DFT results

Brittle cleavage parallel to the (010) crystallographic plane of ZrSi₂ (zirconium disilicide) in Cmcm (C49 structure, axes c < a < b) was studied in r2SCAN (remark: this method missed its lab check; leaves out plastic flow and lattice trapping), where its lowest mode-I Griffith critical stress intensity K_G among all crack-front directions equals 0.80 MPa m^0.5 and its ideally brittle (Griffith) mode I toughness, maximised over crack front orientation equals 0.81 MPa m^0.5.
Cleavage on the (01-12) plane of Mg in P63/mmc was studied in r2SCAN (remark: this method missed its lab check; leaves out plastic flow and lattice trapping), where its lowest mode-I Griffith critical stress intensity K_G among all crack-front directions equals 0.308 MPa m^0.5 and its ideally brittle (Griffith) mode I toughness, maximised over crack front orientation equals 0.317 MPa m^0.5.